Task: estimate the PBEsol result for the (110) surface of BaTiV2O8 (C2/m) (4.7 Å film).
Answer: electron affinity 4.96 eV

Q: What does PBEsol give for a (001) slab of lithium hexafluorostannate (Li2SnF6) (P42/mnm) (slab thickness = 18.4 Å)?
A: The electron affinity is 3.47 eV.

Task: estimate the PBEsol result for a (10-11) slab of BaCa2P2 (P-3m1) (slab thickness = 14.5 Å).
Answer: electron affinity 1.93 eV

Q: What does r2SCAN give for the (100) surface of Cs2MoOBr5 (I4mm) (15.0 Å film)?
A: The electron affinity is 4.63 eV.

Task: estimate the sX-LDA result for a neutral Br monovacancy in a sheet of bismuth selenide bromide (BiSeBr) (cell size N_atoms = 36) (remark: doubtful).
Answer: electron affinity 5.26 eV

Q: What does PBEsol give for a (010) film of BiSb3Te6 (roughly 8 angstroms thick, using the ordered phase's crystallographic axes, outermost tellurium atoms replaced by selenium)?
A: The electron affinity is 4.34 eV.

Q: What does r2SCAN give for a (11-20) slab of Li2YO6I (R-3) (slab thickness = 10.3 Å)?
A: The electron affinity is 4.94 eV.

Task: estimate the r2SCAN result for a (001) film of Sr2SbBr (parent-cubic {100} orientation, with a thickness of about 10 Å).
Answer: electron affinity 2.55 eV

Task: estimate the r2SCAN result for a (100) slab of CsTaSBr4 (C2) (slab thickness = 5.6 Å).
Answer: electron affinity 4.46 eV

Task: estimate the PBEsol result for a (11-20) slab of GaBNP (P3m1) (slab thickness = 6.4 Å).
Answer: electron affinity 3.84 eV

Q: What does HSE06 give for a (100) slab of KCeSe4 (P4/nbm) (slab thickness = 12.5 Å) (remark: doubtful)?
A: The electron affinity is 3.24 eV.

Task: estimate the HSE06 result for a (110) slab of Ag2CdGeSe2Te2 (Fmm2) (slab thickness = 15.3 Å).
Answer: electron affinity 4.04 eV

Q: What does SCAN+rVV10 give for the (010) surface of CdHg4ZnS6 (Cm) (18.4 Å film)?
A: The electron affinity is 5.22 eV.

Q: What does r2SCAN give for a (110) slab of Cs2KNiF6 (Fm-3m) (slab thickness = 6.3 Å)?
A: The electron affinity is 4.42 eV.

Q: What does r²SCAN+rVV10 give for the (010) surface of TeO2 (Fdd2) (10.6 Å film)?
A: The electron affinity is 2.61 eV.

Task: estimate the r2SCAN result for a (101) film of CaCl2 (about 14 Å thick, with Br for the outermost Cl).
Answer: electron affinity 2.12 eV

Task: estimate the LDA result for a (11-20) slab of MgCd3SeTe3 (P3m1) (slab thickness = 11.3 Å).
Answer: electron affinity 4.10 eV

Q: What does HLE17 give for a sheet of VPt3S4Se4 (remark: doubtful)?
A: The electron affinity is 6.81 eV.

Q: What does PBEsol give for a (110) slab of RbAg3Te2 (C2/m) (slab thickness = 8.7 Å)?
A: The electron affinity is 3.01 eV.

Q: What does HISS give for the (100) surface of Mg2ZnN2 (C2/m) (4.6 Å film)?
A: The electron affinity is 3.75 eV.

Q: What does rVV10 give for a sheet of CaTlI3 (P21/m) (N = 4 layers)?
A: The electron affinity is 3.01 eV.

Task: estimate the r²SCAN+rVV10 result for a (11-20) slab of MgSc2MnO6 (R-3) (slab thickness = 5.3 Å).
Answer: electron affinity 4.59 eV

Q: What does optPBE-vdW give for a (11-20) slab of Li3AcBi2 (P-3m1) (slab thickness = 9.5 Å)?
A: The electron affinity is 3.21 eV.

Q: What does r2SCAN give for the (100) surface of Zn5S2Te3 (I-4m2) (8.2 Å film)?
A: The electron affinity is 3.43 eV.